Simulation summary

Task: estimate the r2SCAN+rVV10 result for Te(tBu)2 adsorbed on hydroxylated α-Al2O3(0001), with 15.3 bridging OH per nm² (coverage 0.73 per nm², intact).
Answer: d_min(Te_ads···H_surf), nonbonded 2.83 Å